Bi1 Br1 Li2 Se2 (P-3m1) by r²SCAN => share of the other modes' expansion at 300 K that stiffening modes cancel, by r2SCAN 0.0 %